We ran HSE06 on a defect pair of Si-site Ga and H at an interstitial site in 4H-SiC in P6<sub>3</sub>mc (in its lowest form at each charge) (remark: not checked against measurements) and found that its algebraically smallest eigenvalue of P<sub>ij</sub>, the elastic dipole tensor, in the 0 charge state (positive if the crystal expands) is 6.6 eV, its P<sub>2</sub> (q = 0), elastic dipole tensor eigenvalue with P<sub>1</sub> ≤ P<sub>2</sub> ≤ P<sub>3</sub> (positive for expansion) is 11.4 eV and its highest principal component of the elastic dipole tensor, P<sub>max</sub> (charge state 0, positive for expansion of the host) is 14.3 eV. When a defect pair of Hf-site Ta and Hf-site Y in HfO<sub>2</sub> in Pca2<sub>1</sub> (in its lowest form at each charge) is calculated with HSE06 (remark: not checked against measurements), the algebraically smallest eigenvalue of P<sub>ij</sub>, the elastic dipole tensor, in the 0 charge state (positive if the crystal expands) is 2.4 eV, the P<sub>2</sub> (q = 0), elastic dipole tensor eigenvalue with P<sub>1</sub> ≤ P<sub>2</sub> ≤ P<sub>3</sub> (positive for expansion) is 4.2 eV and the highest principal component of the elastic dipole tensor, P<sub>max</sub> (charge state 0, positive for expansion of the host) is 8.2 eV.